Relaxed structures from a DFT study of interstitial C near the interface of Al2O3 on 4H-SiC(0001)

They can include metastable forms and reference structures, such as a clean host or a free molecule. Learned potentials proposed many of the starting structures, and made any amorphous part.

A periodic cell (Al50C76H4O81Si75, charge -1, net moment 1 μB), relaxed in r2SCAN:
286
Lattice="11.0974 0 0 -0.4268 11.0892 0 0.2194 0.2714 24.2736" pbc="T T T"
C 0.03 0.068 0.217
C 8.14 0.792 0.155
C 10.305 3.079 0.225
C 7.291 3.744 0.213
C 4.255 4.432 0.172
C 6.45 6.646 0.238
C 0.412 8.205 0.202
C 5.556 9.623 0.183
C 5.149 1.512 0.314
C 3.398 7.517 0.274
C 8.644 8.9 0.272
C 2.561 10.479 0.269
C 2.189 2.336 0.371
C 1.272 5.241 0.405
C 9.436 5.97 0.43
Si 6.454 0.258 0.814
Si 0.432 1.822 0.843
Si 8.583 2.518 0.792
Si 5.583 3.267 0.834
Si 4.707 6.184 0.762
Si 6.859 8.392 0.793
Si 8.978 10.675 0.838
Si 7.706 5.444 0.902
Si 1.675 7.019 0.871
Si 3.893 9.207 0.894
Si 0.845 9.894 0.861
Si 3.465 1.07 0.974
Si 2.614 4.051 1.003
Si 9.892 7.691 0.982
Si 10.682 4.735 1.058
C 6.444 0.29 2.732
C 8.579 2.517 2.728
C 5.581 3.263 2.747
C 4.709 6.219 2.707
C 6.882 8.431 2.716
C 9.006 10.659 2.745
C 3.452 1.051 2.822
C 0.469 1.785 2.755
C 2.599 4.015 2.85
C 7.711 5.464 2.791
C 1.729 6.964 2.78
C 9.862 7.697 2.841
C 3.867 9.199 2.774
C 0.893 9.92 2.764
C 10.696 4.732 2.889
Si 1.735 0.549 3.407
Si 9.85 1.293 3.384
Si 6.872 2.022 3.362
Si 3.893 2.781 3.431
Si 0.889 3.496 3.449
Si 8.975 4.228 3.433
Si 5.996 4.99 3.384
Si 3.023 5.752 3.415
Si 8.14 7.197 3.404
Si 5.161 7.941 3.355
Si 2.165 8.687 3.406
Si 10.281 9.433 3.409
Si 7.298 10.155 3.37
Si 4.321 10.903 3.411
Si 0.041 6.471 3.46
C 1.744 0.547 5.3
C 9.855 1.293 5.288
C 6.866 2.023 5.273
C 3.887 2.769 5.315
C 0.896 3.497 5.329
C 8.99 4.237 5.319
C 6.003 4.989 5.285
C 3.027 5.734 5.309
C 0.042 6.463 5.337
C 8.143 7.203 5.298
C 5.16 7.941 5.269
C 2.172 8.681 5.303
C 10.285 9.43 5.3
C 7.297 10.155 5.275
C 4.31 10.899 5.299
Si 6.446 0.297 5.909
Si 3.454 1.039 5.924
Si 0.465 1.773 5.934
Si 8.566 2.514 5.923
Si 5.598 3.263 5.917
Si 2.605 4.002 5.935
Si 10.706 4.732 5.942
Si 7.713 5.479 5.923
Si 4.735 6.223 5.923
Si 1.75 6.957 5.944
Si 9.852 7.702 5.926
Si 6.864 8.434 5.915
Si 3.883 9.172 5.921
Si 0.894 9.911 5.929
Si 9 10.656 5.915
C 6.439 0.293 7.795
C 3.455 1.039 7.807
C 0.473 1.769 7.818
C 8.564 2.513 7.812
C 5.603 3.265 7.804
C 2.608 3.997 7.821
C 10.711 4.729 7.824
C 7.726 5.482 7.804
C 4.74 6.22 7.813
C 1.752 6.946 7.828
C 9.857 7.702 7.803
C 6.863 8.432 7.804
C 3.881 9.171 7.817
C 0.9 9.9 7.814
C 9.001 10.654 7.801
Si 8.135 0.783 8.437
Si 5.169 1.536 8.423
Si 2.185 2.271 8.448
Si 10.276 2.995 8.436
Si 4.32 4.492 8.442
Si 9.433 5.981 8.442
Si 8.57 8.928 8.439
Si 10.716 11.126 8.44
Si 7.304 3.771 8.455
Si 1.323 5.219 8.461
Si 6.451 6.705 8.454
Si 3.458 7.445 8.457
Si 0.467 8.172 8.453
Si 5.59 9.659 8.457
Si 2.602 10.408 8.454
C 8.118 0.775 10.329
C 5.17 1.547 10.292
C 10.266 2.978 10.314
C 4.323 4.484 10.336
C 9.452 5.993 10.31
C 6.46 6.698 10.339
C 0.478 8.156 10.346
C 8.57 8.932 10.315
C 10.724 11.108 10.325
C 2.193 2.275 10.357
C 7.315 3.788 10.368
C 1.325 5.201 10.365
C 3.451 7.439 10.355
C 5.584 9.653 10.36
C 2.603 10.417 10.358
Si 0.47 1.756 10.906
Si 8.55 2.495 10.9
Si 5.614 3.26 10.931
Si 10.684 4.719 10.94
Si 4.759 6.215 10.949
Si 8.992 10.648 10.919
Si 6.404 0.295 10.973
Si 3.484 1.059 10.959
Si 2.62 3.998 10.954
Si 7.78 5.531 11.027
Si 1.747 6.915 10.975
Si 9.852 7.714 10.961
Si 6.871 8.418 10.996
Si 3.877 9.162 10.958
Si 0.902 9.87 10.965
H 0.5 1.715 12.38
H 4.728 6.187 12.441
O 10.577 4.648 12.521
O 9.065 10.725 12.55
O 6.189 0.367 12.602
O 3.63 1.144 12.633
O 8.431 2.427 12.557
O 5.598 3.185 12.599
O 2.773 4.016 12.632
O 1.831 6.866 12.638
O 9.748 7.88 12.611
O 6.914 8.281 12.592
O 3.776 9.257 12.602
O 0.885 9.657 12.609
O 7.998 5.687 12.652
Al 4.261 10.822 13.47
Al 3.998 2.895 13.579
Al 8.11 7.406 13.552
Al 9.348 4.109 13.664
Al 1.992 8.481 13.71
Al 10.178 9.399 13.726
Al 9.575 1.031 13.763
Al 6.907 2.331 13.753
Al 2.566 5.449 13.928
O 10.325 2.617 14.136
O 10.511 11.108 14.393
O 7.97 0.994 14.605
O 5.137 1.938 14.636
O 7.74 3.75 14.58
O 8.709 8.867 14.627
O 2.709 10.15 14.577
O 3.94 4.405 14.727
O 2.916 7.113 14.717
O 2.043 1.75 14.832
O 0.454 8.699 14.81
Al 1.129 11.111 14.847
O 1.261 4.615 14.931
Al 0.713 2.88 15.028
O 9.758 5.26 15.015
O 5.176 10.418 15.06
O 7.555 6.782 15.183
Al 7.912 5.124 15.726
Al 6.693 11.112 15.768
Al 0.12 5.538 15.974
Al 3.871 9.604 16.034
Al 8.098 8.288 16.204
Al 4.788 1.413 16.271
Al 4.476 4.441 16.408
Al 2.898 7.188 16.484
O 11.029 2.524 16.637
O 1.07 6.87 16.642
O 0.665 10.739 16.579
O 6.265 4.402 16.724
Al 0.37 8.546 16.663
O 4.565 8.019 16.816
O 2.34 8.904 16.842
O 7.259 9.864 16.84
O 6.451 1.375 16.872
O 3.56 11.11 16.974
O 9.67 8.058 17.124
O 4.139 2.826 17.155
O 8.9 5.072 17.276
O 3.299 5.561 17.263
Al 0.448 1.083 17.485
O 0.34 4.781 17.626
Al 6.846 2.96 17.679
O 7.266 7.355 17.679
Al 10.027 3.649 17.783
Al 2.009 10.51 17.785
O 8.507 2.708 18.114
Al 5.669 7.832 18.212
O 2.034 1.201 18.278
Al 8.717 6.508 18.297
O 9.187 10.422 18.277
Al 1.869 5.257 18.381
Al 3.368 2.248 18.636
O 0.526 9 18.574
C 10.258 0.468 18.749
Al 7.315 10.263 18.722
O 5.594 9.528 18.881
Al 9.853 8.896 19.069
O 2.38 3.648 19.2
O 6.144 3.472 19.349
O 2.694 10.024 19.309
O 10.529 2.977 19.393
O 4.631 1.205 19.464
O 5.355 6.484 19.514
O 9.894 7.133 19.472
O 7.385 0.838 19.63
Al 9.094 1.739 19.584
Al 4.333 10.479 19.643
O 8.137 5.522 19.732
O 1.708 6.489 19.685
Al 1.78 8.448 19.789
O 8.022 8.988 19.758
Al 6.481 5.141 19.918
Al 0.997 2.953 20.121
Al 5.96 2.024 20.433
O 3.383 8.172 20.595
Al 9.42 6.232 20.947
O 10.12 9.68 20.945
O 1.487 1.442 21.004
Al 4.424 6.921 21.032
O 0.747 4.248 21.25
Al 11.07 0.318 21.363
O 9.591 1.358 21.389
O 4.502 10.349 21.424
Al 1.509 5.884 21.451
O 1.345 9.12 21.473
Al 8.455 9.107 21.475
O 4.387 2.578 21.579
O 3.423 5.519 21.617
O 7.16 2.352 21.825
O 6.436 5.138 21.774
O 11.022 6.867 21.775
O 8.3 7.305 21.817
O 5.721 7.885 21.875
O 9.256 4.654 22.015
Al 3.002 9.361 22.016
O 7.266 10.368 22.014
Al 2.949 1.467 22.094
Al 8.219 0.957 22.436
Al 7.649 3.96 22.517
Al -0.028 8.585 22.508
Al 5.731 9.614 22.481
Al 3.921 4.082 22.596
Al 6.848 6.758 22.587
Al 10.858 4.214 22.743
O 2.743 10.987 23.021
O 3.486 8.08 23.125
O 9.329 9.126 23.139
O -0.045 11.294 23.056
O 2.588 2.828 23.175
O 1.233 5.28 23.258
H 5.341 1.772 23.493
H 9.711 6.294 23.617

A periodic cell (Al50C76H4O81Si75, charge -1, net moment 1 μB), relaxed in r2SCAN:
286
Lattice="11.0974 0 0 -0.4268 11.0892 0 0.2194 0.2714 24.2736" pbc="T T T"
C 8.208 0.818 0.097
C 0.081 0.061 0.165
C 10.368 3.122 0.175
C 7.355 3.785 0.19
C 4.338 4.495 0.19
C 6.512 6.707 0.196
C 0.487 8.272 0.151
C 5.622 9.68 0.235
C 5.217 1.566 0.331
C 8.677 8.929 0.259
C 2.627 10.554 0.345
C 2.274 2.401 0.379
C 1.33 5.3 0.354
C 9.501 6.022 0.398
C 3.495 7.593 0.357
Si 8.645 2.55 0.749
Si 6.525 0.304 0.81
Si 0.501 1.85 0.758
Si 5.655 3.319 0.845
Si 4.788 6.238 0.772
Si 1.738 7.077 0.832
Si 6.909 8.446 0.809
Si 9.03 10.706 0.816
Si 7.767 5.494 0.867
Si 9.953 7.742 0.949
Si 0.911 9.945 0.878
Si 3.536 1.139 1.012
Si 2.68 4.118 0.986
Si 10.744 4.78 1.019
Si 3.961 9.283 0.955
C 6.502 0.343 2.735
C 0.52 1.815 2.701
C 8.633 2.556 2.698
C 4.767 6.271 2.712
C 6.928 8.469 2.728
C 9.049 10.693 2.729
C 3.51 1.11 2.848
C 5.639 3.313 2.753
C 2.648 4.074 2.836
C 7.763 5.511 2.765
C 1.786 7.017 2.753
C 9.919 7.741 2.816
C 3.924 9.268 2.824
C 0.941 9.963 2.77
C 10.749 4.775 2.854
Si 1.784 0.597 3.397
Si 9.9 1.331 3.353
Si 6.928 2.069 3.358
Si 3.944 2.841 3.433
Si 0.938 3.534 3.414
Si 9.027 4.27 3.403
Si 6.051 5.04 3.381
Si 3.074 5.804 3.405
Si 0.095 6.515 3.435
Si 8.193 7.24 3.391
Si 5.21 7.993 3.372
Si 2.218 8.737 3.411
Si 10.326 9.475 3.4
Si 7.344 10.198 3.369
Si 4.379 10.964 3.434
C 1.782 0.592 5.291
C 9.895 1.334 5.267
C 6.909 2.069 5.271
C 3.927 2.821 5.316
C 0.935 3.536 5.303
C 9.031 4.279 5.297
C 6.046 5.036 5.283
C 3.067 5.782 5.301
C 0.085 6.505 5.317
C 8.184 7.243 5.289
C 5.2 7.984 5.28
C 2.21 8.724 5.305
C 10.32 9.471 5.291
C 7.334 10.198 5.274
C 4.354 10.951 5.316
Si 6.487 0.344 5.914
Si 3.49 1.089 5.921
Si 0.501 1.815 5.917
Si 8.607 2.556 5.911
Si 5.638 3.309 5.916
Si 2.64 4.05 5.925
Si 10.745 4.773 5.921
Si 7.754 5.519 5.915
Si 4.773 6.266 5.923
Si 1.787 7 5.939
Si 9.891 7.741 5.914
Si 6.903 8.476 5.913
Si 3.922 9.217 5.924
Si 0.929 9.955 5.92
Si 9.037 10.699 5.904
C 6.469 0.335 7.8
C 3.481 1.082 7.804
C 0.499 1.811 7.802
C 8.593 2.553 7.804
C 5.63 3.306 7.806
C 2.633 4.04 7.815
C 10.739 4.768 7.808
C 7.755 5.518 7.801
C 4.766 6.258 7.814
C 1.78 6.986 7.824
C 9.884 7.739 7.793
C 6.891 8.473 7.803
C 3.911 9.212 7.819
C 0.926 9.943 7.803
C 9.028 10.696 7.793
Si 8.163 0.823 8.435
Si 5.194 1.576 8.421
Si 2.205 2.313 8.437
Si 10.304 3.035 8.422
Si 4.345 4.531 8.443
Si 9.46 6.016 8.436
Si 6.477 6.744 8.45
Si 0.491 8.214 8.438
Si 8.598 8.966 8.43
Si 2.626 10.447 8.446
Si 10.742 11.169 8.428
Si 7.33 3.808 8.455
Si 1.345 5.259 8.456
Si 3.484 7.487 8.458
Si 5.618 9.702 8.461
C 8.136 0.81 10.334
C 5.181 1.581 10.293
C 2.202 2.315 10.344
C 10.284 3.013 10.297
C 4.338 4.519 10.345
C 9.467 6.022 10.309
C 6.475 6.736 10.331
C 0.489 8.197 10.322
C 8.587 8.967 10.307
C 2.614 10.452 10.347
C 10.738 11.151 10.314
C 7.329 3.816 10.38
C 1.333 5.237 10.366
C 3.468 7.481 10.358
C 5.602 9.697 10.373
Si 3.483 1.091 10.938
Si 0.483 1.795 10.902
Si 8.578 2.527 10.894
Si 5.623 3.29 10.939
Si 2.629 4.034 10.947
Si 10.693 4.743 10.947
Si 9.869 7.744 10.945
Si 0.911 9.908 10.949
Si 9.014 10.679 10.908
Si 6.418 0.339 10.98
Si 7.789 5.568 11.024
Si 4.775 6.256 10.953
Si 1.754 6.961 10.959
Si 6.888 8.454 10.996
Si 3.891 9.209 10.968
H 0.497 1.763 12.381
H 4.754 6.227 12.443
O 10.555 4.609 12.526
O 9.095 10.735 12.548
O 6.203 0.46 12.622
O 3.591 1.178 12.611
O 8.48 2.437 12.561
O 5.592 3.174 12.618
O 2.765 4.019 12.629
O 7.971 5.726 12.648
O 1.793 6.926 12.612
O 9.756 7.892 12.593
O 6.929 8.318 12.592
O 3.782 9.327 12.611
O 0.87 9.697 12.587
Al 8.102 7.402 13.549
Al 4.234 10.909 13.523
Al 3.989 2.854 13.559
Al 6.899 2.258 13.694
Al 9.347 4.019 13.671
Al 1.982 8.485 13.67
Al 10.153 9.412 13.68
Al 9.562 1.004 13.801
Al 2.514 5.331 13.984
O 10.309 2.568 14.244
O 10.442 11.073 14.485
O 7.937 0.97 14.6
O 4.998 1.768 14.629
O 7.687 3.703 14.553
O 8.721 8.831 14.614
O 2.68 10.121 14.601
O 2.847 6.998 14.715
O 3.886 4.287 14.753
O 0.453 8.767 14.759
O 1.992 1.595 15.004
O 1.213 4.461 14.985
O 9.697 5.204 14.999
Al 1.052 10.976 14.988
O 5.143 10.354 15.082
Al 0.668 2.705 15.22
O 7.56 6.78 15.205
Al 7.868 5.087 15.679
Al 6.631 11.11 15.758
Al 0.052 5.432 15.951
Al 3.811 9.529 16.024
Al 8.115 8.32 16.213
Al 4.642 1.29 16.307
Al 4.372 4.321 16.443
Al 2.797 7.089 16.48
O 0.901 6.823 16.568
Al 0.323 8.54 16.57
O 6.156 4.342 16.718
O 2.232 8.789 16.74
O 0.515 10.588 16.74
O 10.915 2.245 16.805
O 4.491 7.96 16.803
O 7.321 9.906 16.809
O 6.339 1.313 16.87
O 3.488 10.959 17.066
O 4.032 2.707 17.218
O 3.182 5.456 17.231
O 9.682 8.431 17.16
O 8.818 5.013 17.255
Al 10.971 0.667 17.601
O 0.263 4.632 17.57
Al 6.718 2.909 17.672
O 7.249 7.356 17.682
Al 9.925 3.551 17.804
Al 1.972 10.138 17.959
O 8.38 2.663 18.069
Al 5.626 7.842 18.174
O 9.443 0.232 18.347
Al 1.79 5.084 18.367
Al 8.487 6.305 18.371
Al 7.331 10.399 18.615
O 0.545 8.933 18.688
Al 3.316 2.112 18.766
O 5.683 9.522 18.848
C 2.05 0.679 18.921
Al 9.87 8.75 19.027
O 2.237 3.513 19.17
O 3.021 9.252 19.198
O 0.659 0.814 19.28
O 6.01 3.425 19.342
O 9.795 6.984 19.339
O 4.67 1.069 19.51
Al 8.987 1.606 19.484
O 10.318 2.908 19.452
O 5.224 6.502 19.485
O 1.721 6.391 19.559
O 8.174 9.163 19.559
Al 4.333 10.357 19.602
O 7.298 0.85 19.652
O 7.97 5.415 19.778
Al 1.674 8.264 19.925
Al 6.304 5.079 19.954
Al 0.855 2.836 20.151
Al 5.976 1.965 20.442
Al 9.453 6.264 20.942
O 10.098 9.563 20.915
Al 4.276 6.87 21.004
O 9.638 1.022 21.164
O 0.709 4.318 21.159
O 2.743 7.695 21.308
Al -0.204 11.268 21.25
O 1.455 1.613 21.374
Al 1.609 5.954 21.412
Al 8.395 9.138 21.382
O 1.286 9.609 21.358
O 4.354 10.118 21.373
O 3.52 5.34 21.532
O 4.516 2.523 21.605
O -0.005 7.059 21.616
O 8.2 7.33 21.632
O 7.293 2.34 21.776
O 6.378 5.067 21.81
O 5.59 7.776 21.817
O 9.289 4.744 22.017
O 7.129 10.286 21.967
Al 3.033 1.546 22.16
Al 2.846 9.44 22.153
Al 8.282 0.856 22.342
Al 7.704 3.953 22.488
Al 6.812 6.743 22.525
Al -0.087 8.81 22.469
Al 4.121 4.077 22.61
Al 5.562 9.493 22.564
Al 10.919 4.275 22.696
O -0.166 10.994 23.035
O 9.229 9.024 23.112
O 2.789 11.086 23.106
O 2.766 2.932 23.217
O 1.253 5.38 23.199
O 3.81 8.565 23.334
H 5.405 1.812 23.511
H 9.77 6.356 23.585

A periodic cell (Al50C76H4O81Si75, charge -1, net moment 1 μB), relaxed in r2SCAN:
286
Lattice="11.0974 0 0 -0.4268 11.0892 0 0.2194 0.2714 24.2736" pbc="T T T"
C 8.15 0.791 0.139
C 10.309 3.07 0.225
C 7.298 3.746 0.222
C 4.26 4.426 0.178
C 6.459 6.646 0.242
C 0.416 8.198 0.209
C 5.56 9.62 0.188
C 0.035 0.084 0.285
C 5.154 1.508 0.32
C 3.408 7.51 0.275
C 8.653 8.904 0.284
C 2.564 10.47 0.272
C 2.189 2.325 0.377
C 1.276 5.223 0.383
C 9.44 5.97 0.434
Si 6.463 0.255 0.807
Si 8.586 2.514 0.79
Si 5.591 3.262 0.837
Si 4.716 6.18 0.763
Si 6.865 8.392 0.794
Si 0.437 1.829 0.884
Si 7.711 5.443 0.908
Si 1.683 7.008 0.859
Si 3.899 9.202 0.896
Si 0.851 9.888 0.872
Si 8.976 10.678 0.853
Si 3.47 1.063 0.974
Si 2.619 4.043 1.003
Si 10.685 4.729 1.048
Si 9.896 7.689 0.99
C 6.452 0.288 2.732
C 8.586 2.515 2.731
C 4.717 6.216 2.71
C 6.889 8.431 2.72
C 3.457 1.048 2.825
C 0.476 1.794 2.783
C 5.588 3.26 2.751
C 7.718 5.464 2.797
C 1.735 6.958 2.775
C 9.868 7.696 2.848
C 3.872 9.196 2.777
C 0.899 9.917 2.773
C 9.01 10.661 2.759
C 2.604 4.013 2.851
C 10.704 4.731 2.884
Si 1.742 0.548 3.415
Si 9.855 1.295 3.394
Si 6.878 2.02 3.363
Si 3.899 2.778 3.431
Si 8.983 4.226 3.432
Si 6.003 4.988 3.385
Si 3.031 5.75 3.413
Si 8.146 7.197 3.407
Si 5.168 7.94 3.356
Si 2.171 8.682 3.407
Si 10.286 9.433 3.415
Si 7.302 10.155 3.376
Si 4.328 10.901 3.41
Si 0.896 3.501 3.459
Si 0.047 6.468 3.459
C 1.751 0.546 5.308
C 9.862 1.292 5.297
C 6.874 2.022 5.276
C 3.893 2.768 5.317
C 0.903 3.5 5.337
C 8.999 4.237 5.32
C 6.01 4.988 5.288
C 3.034 5.734 5.311
C 0.049 6.462 5.338
C 8.15 7.204 5.301
C 5.166 7.941 5.271
C 2.178 8.678 5.306
C 10.292 9.431 5.307
C 7.301 10.154 5.281
C 4.316 10.898 5.301
Si 6.45 0.297 5.912
Si 3.461 1.04 5.926
Si 0.473 1.774 5.938
Si 8.574 2.513 5.924
Si 5.604 3.261 5.917
Si 2.612 4.003 5.937
Si 10.712 4.732 5.946
Si 7.721 5.479 5.919
Si 4.742 6.222 5.921
Si 1.756 6.957 5.946
Si 9.86 7.702 5.928
Si 6.87 8.434 5.915
Si 3.889 9.171 5.921
Si 0.902 9.91 5.933
Si 9.005 10.656 5.918
C 6.442 0.291 7.799
C 3.463 1.041 7.811
C 0.481 1.77 7.824
C 8.573 2.511 7.812
C 5.61 3.264 7.805
C 2.616 3.998 7.824
C 10.717 4.728 7.829
C 7.735 5.483 7.8
C 4.747 6.22 7.812
C 1.758 6.947 7.832
C 9.866 7.702 7.806
C 6.869 8.431 7.805
C 3.887 9.172 7.819
C 0.91 9.902 7.821
C 9.006 10.653 7.804
Si 8.138 0.782 8.436
Si 5.174 1.535 8.429
Si 10.283 2.994 8.443
Si 7.316 3.772 8.443
Si 4.328 4.493 8.437
Si 9.44 5.981 8.441
Si 8.576 8.925 8.437
Si 10.723 11.127 8.44
Si 2.193 2.271 8.451
Si 1.331 5.219 8.461
Si 6.459 6.703 8.451
Si 3.465 7.446 8.456
Si 0.475 8.176 8.459
Si 5.596 9.657 8.459
Si 2.612 10.413 8.459
C 8.114 0.771 10.326
C 5.176 1.549 10.306
C 10.271 2.976 10.327
C 7.331 3.791 10.347
C 4.333 4.484 10.332
C 9.461 5.994 10.31
C 6.47 6.692 10.336
C 8.573 8.927 10.312
C 10.727 11.112 10.325
C 2.201 2.279 10.362
C 1.333 5.201 10.367
C 3.459 7.439 10.353
C 0.487 8.165 10.358
C 5.589 9.645 10.363
C 2.618 10.428 10.367
Si 0.479 1.755 10.911
Si 8.546 2.489 10.897
Si 5.638 3.267 10.902
Si 2.631 4.001 10.95
Si 10.693 4.72 10.944
Si 4.768 6.215 10.945
Si 8.991 10.645 10.902
Si 6.402 0.284 10.984
Si 3.489 1.073 10.989
Si 7.791 5.525 11.02
Si 1.755 6.917 10.969
Si 9.858 7.714 10.96
Si 6.876 8.41 10.996
Si 3.883 9.162 10.96
Si 0.916 9.888 10.968
H 0.539 1.692 12.384
H 4.738 6.185 12.436
O 8.384 2.421 12.543
O 10.589 4.669 12.526
O 9.036 10.707 12.532
O 6.157 0.325 12.609
O 5.661 3.224 12.574
O 2.802 4.023 12.632
O 1.849 6.868 12.632
O 9.741 7.872 12.611
O 6.907 8.25 12.591
O 3.768 9.241 12.613
O 0.931 9.721 12.614
O 3.619 1.187 12.678
O 8.011 5.656 12.654
Al 4.134 3.011 13.534
Al 4.246 10.819 13.507
Al 9.325 4.143 13.649
Al 8.082 7.372 13.573
Al 2.077 8.469 13.677
Al 10.096 9.375 13.706
Al 9.537 1.008 13.757
Al 6.926 2.354 13.781
Al 2.562 5.462 13.934
O 10.298 2.601 14.04
O 10.398 11.04 14.423
O 7.947 1.005 14.603
O 5.158 2.006 14.641
O 7.742 3.764 14.594
O 8.667 8.833 14.621
O 2.753 10.112 14.604
O 3.956 4.431 14.723
O 2.939 7.103 14.712
O 0.502 8.78 14.751
Al 1.021 10.793 14.822
O 1.273 4.604 14.923
Al 0.636 2.92 14.963
O 9.766 5.243 15.023
O 1.658 1.497 15.236
O 7.548 6.762 15.209
O 5.143 10.549 15.173
Al 7.924 5.117 15.765
Al 6.743 11.164 15.842
Al 0.104 5.47 16.042
Al 3.86 9.613 16.129
Al 4.798 1.335 16.244
Al 8.095 8.308 16.232
Al 4.458 4.4 16.424
Al 2.894 7.159 16.485
O 10.973 2.773 16.556
O 1.033 6.87 16.556
O 0.638 10.492 16.572
Al 0.368 8.554 16.654
O 6.241 4.385 16.751
O 4.602 8.004 16.804
Al 0.519 1.133 16.902
O 6.439 1.384 16.918
O 2.38 8.84 16.906
O 7.315 9.899 16.884
O 4.074 2.764 17.091
O 9.683 8.144 17.119
O 3.479 11.121 17.051
O 8.92 5.109 17.3
O 3.272 5.528 17.271
O 10.004 0.6 17.36
Al 6.791 2.967 17.744
O 7.291 7.392 17.702
Al 10.001 3.627 17.834
O 0.302 4.842 17.777
Al 1.878 10.427 17.879
O 1.801 1.14 18.202
O 8.446 2.741 18.189
Al 5.684 7.853 18.222
Al 8.77 6.583 18.31
Al 1.892 5.193 18.443
Al 3.243 2.117 18.517
C 9.29 10.97 18.487
O 0.59 8.996 18.609
Al 7.259 10.368 18.775
O 5.569 9.557 18.871
Al 9.885 9.1 19.072
O 2.359 3.552 19.172
O 10.542 2.657 19.296
Al 9.027 1.524 19.437
O 6.097 3.518 19.384
O 2.669 10.057 19.39
O 4.513 1.242 19.479
O 5.383 6.5 19.517
O 9.878 7.276 19.502
Al 4.319 10.529 19.646
O 7.173 0.892 19.709
O 8.18 5.563 19.733
O 1.735 6.451 19.714
Al 1.801 8.41 19.825
O 8.056 9.124 19.756
Al 6.52 5.168 19.92
Al 0.97 2.836 20.066
Al 5.881 2.067 20.464
O 3.415 8.16 20.585
Al 9.433 6.281 20.936
O 1.488 1.362 20.997
Al 4.442 6.904 21.038
O 10.182 9.695 21.013
O 0.714 4.173 21.191
O 9.569 1.203 21.256
Al 1.511 5.817 21.442
O 4.508 10.354 21.43
Al 11.099 0.293 21.48
O 1.37 9.051 21.515
Al 8.484 9.149 21.478
O 4.396 2.561 21.627
O 3.433 5.492 21.616
O 6.466 5.169 21.775
O 11.031 6.82 21.78
O 8.317 7.353 21.823
O 7.16 2.38 21.855
O 5.731 7.887 21.876
O 9.261 4.668 22.019
Al 3.028 9.348 22.008
O 7.266 10.364 22.035
Al 2.947 1.444 22.097
Al 8.205 0.966 22.392
Al 7.656 3.975 22.522
Al -0.015 8.523 22.515
Al 5.734 9.612 22.482
Al 3.916 4.064 22.611
Al 6.871 6.78 22.589
Al 10.855 4.179 22.719
O 2.74 10.967 23.025
O 0.406 0.389 23.134
O 3.511 8.072 23.126
O 2.574 2.809 23.179
O 1.244 5.229 23.233
O 9.361 9.164 23.158
H 5.348 1.772 23.5
H 9.711 6.285 23.62
